Simulation summary

r²SCAN predicts that Ti6As2O [C2/m] has a plasma frequency of 2.67 eV, a rms Fermi velocity of 2.51 ×10⁵ m/s, a resistivity times mean free path of 18.6 ×10⁻¹⁶ Ω m², a lowest plasma frequency of 1.97 eV, a highest plasma frequency of 3.06 eV and a resistivity times mean free path along best axis of 14.6 ×10⁻¹⁶ Ω m².
r²SCAN predicts that Zr3CuAl3Ge2 [P-62m] has a plasma frequency of 1.28 eV, a rms Fermi velocity of 2.59 ×10⁵ m/s, a resistivity times mean free path of 85.0 ×10⁻¹⁶ Ω m², a lowest plasma frequency of 1.17 eV, a highest plasma frequency of 1.33 eV and a resistivity times mean free path along best axis of 78.7 ×10⁻¹⁶ Ω m².
r²SCAN predicts that La3Fe2Si2N3 [I4/mmm] has a plasma frequency of 2.55 eV, a rms Fermi velocity of 3.97 ×10⁵ m/s, a resistivity times mean free path of 32.5 ×10⁻¹⁶ Ω m², a lowest plasma frequency of 1.46 eV, a highest plasma frequency of 2.95 eV and a resistivity times mean free path along best axis of 24.7 ×10⁻¹⁶ Ω m².
r2SCAN+rVV10 gives LaY2As2 [P4/mbm] a plasma frequency of 1.27 eV, a rms Fermi velocity of 2.11 ×10⁵ m/s, a resistivity times mean free path of 71.1 ×10⁻¹⁶ Ω m², a lowest plasma frequency of 0.95 eV, a highest plasma frequency of 1.74 eV and a resistivity times mean free path along best axis of 40.1 ×10⁻¹⁶ Ω m².